DFT results

r2SCAN run on Ge1 Sb2 Te4 [R-3m, #166], neutral germanium vacancy (VGe), 28 atoms per supercell, pure elements as reference finished: defect formation energy = 0.47 eV